amorphous-phase Ta₃N₅, one Ar atom, at one cell's bottleneck, in a ring of 5 Ta and 5 N atoms, centred 0.77 Å from the nearest atom of the undisturbed glass, closest contact Ar to N 2.65 Å, at the transition state / r²SCAN+rVV10 (remark: a learned potential made the glass; bonds of the glass change; a lower path may be missing) / Bader topological charge of Ar: -0.07 e / largest single-atom displacement of the glass network: 2.43 Å / strain energy of the glass network: 5.04 eV / ΔE_strain remaining in the host after gas removal: 3.88 eV
amorphous SiOₓ with x = 1.5 (modelled as Si44O66), one Ar atom, at one cell's lowest site, centred 3.01 Å from the nearest atom of the undisturbed glass, closest contact Ar to O 3.06 Å, at rest / r²SCAN+rVV10 (remark: the glass is a bond-switching model) / Bader topological charge of Ar: 0.00 e / largest single-atom displacement of the glass network: 0.08 Å / strain energy of the glass network: 0.01 eV